Simulation summary

An O atom (neighbours Ga at 1.82 Å (which has 4 O), Zn at 1.93 Å (4 O), In at 2.11 Å (5 O)) in amorphous InGaZnO4 (defect-free, quenched sample 4, 1 eV broadening, energy scale calibrated to ZnO's measured peak) was studied in LAK with a full core hole on r2SCAN geometries (remark: such values missed their lab check; a learned potential made the glass), where its O K-edge XANES onset energy at σ = 0.25 Mb equals 532.11 eV, its E_centroid (O K-edge XAS, 528–548 eV) equals 538.57 eV, its photon energy of the 1st of 3 absorption maxima at the oxygen K edge equals 535.5 eV, its O K-edge XAS peak position (peak 2 of 3) equals 538.5 eV and its O K-edge XANES peak position (peak 3 of 3) equals 545.1 eV.